Calculated properties

gaseous SnMe3(dmae), name: (2-dimethylaminoethoxo)trimethyltin
functional: ωB97M-V//ωB97X-D3(BJ)
remark: the ion is at best metastable
fraction of the relaxed anion's excess-electron orbital outside the occupied free-atom shells: 6 %
RMS radius of the excess-electron orbital in the relaxed anion: 2.2 Å